compound & system & theory & remark & separation of the two outermost atomic planes [angstrom] \\
\hline
ML ZrOF$_2$ (structure type: NbOI$_2$) & initialized with a polar distortion and relaxed & r2SCAN+rVV10 & not checked against measurements; it has no polar well; another form is lower than the polar one & 2.57 \\